PET-OMAD-S (machine-learned potential) predicts that ScAgGe (space group No. 187) has a stiffness matrix element C44 of 55.74 GPa, a Voigt-Reuss-Hill Poisson ratio ν_VRH of 0.279, a speed of sound (longitudinal, polycrystalline) of 4.818 km s⁻¹, a polycrystalline shear wave velocity of 2.667 km s⁻¹ and an elastic Debye temperature θD of 337.1 K.

PET-OMat-S (machine-learned potential) gives Ag2ZnCl4 (space group No. 82) a stiffness matrix element C44 of 4.25 GPa and a Voigt-Reuss-Hill Poisson ratio ν_VRH of 0.333.

PBEsol gives Ba2Ca2SbBiS (space group No. 107) a stiffness matrix element C44 of 15.41 GPa, a Voigt-Reuss-Hill Poisson ratio ν_VRH of 0.233, a speed of sound (longitudinal, polycrystalline) of 3.737 km s⁻¹, a polycrystalline shear wave velocity of 2.205 km s⁻¹ and an elastic Debye temperature θD of 223.1 K.

MACE-MPA-0 (machine-learned potential) predicts that CaGeSeO6 (space group No. 149) has a stiffness matrix element C44 of 40.80 GPa, a Voigt-Reuss-Hill Poisson ratio ν_VRH of 0.284, a speed of sound (longitudinal, polycrystalline) of 6.596 km s⁻¹, a polycrystalline shear wave velocity of 3.621 km s⁻¹ and an elastic Debye temperature θD of 523.6 K.

SevenNet-l3i5 (machine-learned potential) predicts that BaZrN2 (space group No. 122) (remark: doubtful: it relaxed to a cell whose proportions differ from the given one's by over 8%) has a stiffness matrix element C44 of 37.30 GPa and a Voigt-Reuss-Hill Poisson ratio ν_VRH of 0.373.

MACE-MPA-0 (machine-learned potential) predicts that Fe6PtPdNi2 (space group No. 99) has a stiffness matrix element C44 of 103.0 GPa and a Voigt-Reuss-Hill Poisson ratio ν_VRH of 0.341.

PET-OMat-S (machine-learned potential) gives Ti4AlSiC2 (space group No. 187) a stiffness matrix element C44 of 116.4 GPa, a Voigt-Reuss-Hill Poisson ratio ν_VRH of 0.195, a speed of sound (longitudinal, polycrystalline) of 8.464 km s⁻¹, a polycrystalline shear wave velocity of 5.209 km s⁻¹ and an elastic Debye temperature θD of 719.0 K.

MACE-MPA-0 (machine-learned potential) predicts that Ti8In (space group No. 139) has a stiffness matrix element C44 of 75.95 GPa, a Voigt-Reuss-Hill Poisson ratio ν_VRH of 0.334, a speed of sound (longitudinal, polycrystalline) of 5.732 km s⁻¹, a polycrystalline shear wave velocity of 2.859 km s⁻¹ and an elastic Debye temperature θD of 366.1 K.

PET-MAD-S 1.6 (machine-learned potential) predicts that Y2AgSn (space group No. 123) has a stiffness matrix element C44 of 38.65 GPa and a Voigt-Reuss-Hill Poisson ratio ν_VRH of 0.321.

MACE-MPA-0+D3(BJ) (machine-learned potential) predicts that Hf4Te3SeH4I4 (space group R3m) has a stiffness matrix element C44 of 12.62 GPa, a frequency of the highest optical mode at Γ in the computed cell of 1104 cm⁻¹, a mixing energy relative to HfTeHI and HfSeHI in the R3m structure of 3.177 meV atom⁻¹ and a Voigt-Reuss-Hill Poisson ratio ν_VRH of 0.205.

PET-OMat-S (machine-learned potential) gives Ti4CoSn (space group P4/mcc) a stiffness matrix element C44 of 56.16 GPa, a Voigt-Reuss-Hill Poisson ratio ν_VRH of 0.354, a speed of sound (longitudinal, polycrystalline) of 5.110 km s⁻¹, a polycrystalline shear wave velocity of 2.429 km s⁻¹ and an elastic Debye temperature θD of 315.2 K.

PET-OMat-S (machine-learned potential) predicts that LaHfAs2 (space group No. 166) has a stiffness matrix element C44 of 76.38 GPa, a Voigt-Reuss-Hill Poisson ratio ν_VRH of 0.272, a speed of sound (longitudinal, polycrystalline) of 4.439 km s⁻¹, a polycrystalline shear wave velocity of 2.485 km s⁻¹ and an elastic Debye temperature θD of 285.4 K.

PET-OMat-S (machine-learned potential) predicts that ordered Hg0.4Zn0.6S0.8Se0.2 (space group No. 119) has a stiffness matrix element C44 of 34.90 GPa, a Voigt-Reuss-Hill Poisson ratio ν_VRH of 0.311, a speed of sound (longitudinal, polycrystalline) of 3.999 km s⁻¹, a polycrystalline shear wave velocity of 2.096 km s⁻¹ and an elastic Debye temperature θD of 244.0 K.

GAM gives Rb3K2CuP2 (space group No. 166) a stiffness matrix element C44 of 4.93 GPa, a Voigt-Reuss-Hill Poisson ratio ν_VRH of 0.298, a speed of sound (longitudinal, polycrystalline) of 3.058 km s⁻¹, a polycrystalline shear wave velocity of 1.641 km s⁻¹ and an elastic Debye temperature θD of 170.6 K.

SevenNet-0+D3(BJ) (machine-learned potential) predicts that SrCa2In4O9 (space group No. 155) has a stiffness matrix element C44 of 20.29 GPa, a frequency of the highest optical mode at Γ in the computed cell of 642.6 cm⁻¹, a Voigt-Reuss-Hill Poisson ratio ν_VRH of 0.364, a speed of sound (longitudinal, polycrystalline) of 5.618 km s⁻¹, a polycrystalline shear wave velocity of 2.595 km s⁻¹ and an elastic Debye temperature θD of 358.9 K.

PET-OMat-S (machine-learned potential) predicts that Ti3Pt2NiAl3 (space group P-62m) has a stiffness matrix element C44 of 96.80 GPa, a frequency of the highest optical mode at Γ in the computed cell of 329.9 cm⁻¹, a Voigt-Reuss-Hill Poisson ratio ν_VRH of 0.316, a speed of sound (longitudinal, polycrystalline) of 5.309 km s⁻¹, a polycrystalline shear wave velocity of 2.752 km s⁻¹ and an elastic Debye temperature θD of 369.1 K.